compound & case & theory & average Mn–O(phosphoryl) bond length [Å] & mean bond length ⟨Mn–OH⟩ [Å] & mean Mn–O(water) bond distance [Å] & hydrogen-bond number N$_{HB}$ (donor: solute, acceptor: outer waters) & number of H-bonds accepted from outer-shell waters \\
\hline
aqueous species Mn(C$_{2}$H$_{5}$O$_{7}$P$_{2}$)(OH)(H$_{2}$O)$_{3}$⁻ & octahedral, quintet, ligand bound by 2 phosphoryl O, protonated at alcohol O and phosphoryl O; ligand, in any protonation state: 1-hydroxyethane-1,1-diphosphonate & B3LYP-D4/C-PCM with 12 explicit outer waters & 1.929 & 1.877 & 2.188 & 5 & 9 \\